DFT results

[LAK on r²SCAN geometries] amorphous ternary oxide containing gallium and zinc in a mole ratio of 5 to 1, O atom (neighbours Ga at 1.85 Å (which has 4 O), Ga at 1.87 Å (4 O), Ga at 2.03 Å (4 O); 2.97 Å from the defect) at an O vacancy (charge +2; the missing O was bonded to 3 Ga and 1 Zn; nearest metals Ga at 1.9 Å, Zn at 2.4 Å, Ga at 2.4 Å, Ga at 2.5 Å and Ga at 3.2 Å) (remark: such values missed their lab check; a learned potential made the glass): quadrupole coupling C_Q of ¹⁷O = 5.32 MHz, field-gradient asymmetry η = 0.04